Calculated properties

At the PBEsol level, BaIr [P63/mmc] shows a density of 9.40 g/cm3 and a DOS at the Fermi level of 0.45 per eV per atom.
At the r2SCAN+rVV10 level, LiSrSb [Pnma] shows a density of 4.41 g/cm3, a decomposition energy (negative if stable) of -86 meV/atom and an energy of cohesion of 3.26 eV atom⁻¹.
According to r2SCAN, CaSe<sub>2</sub>Th [R-3m] has a density of 6.91 g/cm3, a decomposition energy (negative if stable) of 77 meV/atom, an energy of cohesion of 5.21 eV atom⁻¹ and a DOS at the Fermi level of 0.50 per eV per atom.
At the r2SCAN level, MnFe4CoSi2 [R3m] shows a density of 7.37 g/cm3, a decomposition energy (negative if stable) of 55 meV/atom, an energy of cohesion of 4.74 eV atom⁻¹ and a DOS at the Fermi level of 0.56 per eV per atom.
According to r2SCAN, BeSiSr [P-6m2] has a density of 3.20 g/cm3, a decomposition energy (negative if stable) of 53 meV/atom, an energy of cohesion of 3.74 eV atom⁻¹ and a DOS at the Fermi level of 0.32 per eV per atom.
According to rev-vdW-DF2, ZrBrCl2 [Amm2] has a density of 3.58 g/cm3 and a DOS at the Fermi level of 0.196 per eV per atom.
According to r2SCAN, Ba<sub>2</sub>Nb<sub>5</sub>O<sub>9</sub> [P4/mmm] has a density of 6.86 g/cm3, a decomposition energy (negative if stable) of -11 meV/atom, an energy of cohesion of 6.68 eV atom⁻¹ and a DOS at the Fermi level of 0.14 per eV per atom.
According to r2SCAN+rVV10, CsAlSi [P63/mmc] has a density of 3.23 g/cm3, a decomposition energy (negative if stable) of 62 meV/atom and an energy of cohesion of 3.20 eV atom⁻¹.